[SOGGA] AuSr2As (Fm-3m): ΔEf = -0.88 eV/atom
[HSE12s] Rh2Ru4NbTa (P4/mmm): calculated band gap = 0.00 eV
[PET-MAD-S 1.6 (machine-learned potential)] PdSbSe (Pmn21): bulk modulus = 83 GPa
[DFT-r2SCAN] NbRh3Ga2 (P4/mmm): ρ = 10.54 g/cm³, mean nearest-neighbour distance = 2.612 Å, lattice parameter a = 2.912 Å, c = 10.05 Å, mean bond length between the Nb site and its 12 nearest neighbours = 2.843 Å
[SevenNet-l3i5 (machine-learned potential)] ordered Cd0.5Zn0.5Se (P-4m2), (001) in-plane biaxial strain of +2%, no out-of-plane cell relaxation: energy relative to the unstrained structure = 6.730 meV per atom, mean in-plane normal stress in the tension-positive convention = 1.948 GPa
[DFT-HSE06] GaIrMg (I4mm), (001) in-plane biaxial strain of +2%, no out-of-plane cell relaxation: calculated band gap = 0.00 eV
[SCAN+rVV10] Li2RbSeCl (I4mm), cell parameters taken from CsLi2SeCl: calculated Eg (direct) = 3.355 eV
[DFT-PBEsol] ordered W0.5Mo0.5Rh (I4/mmm): ΘD (elastic) = 469.6 K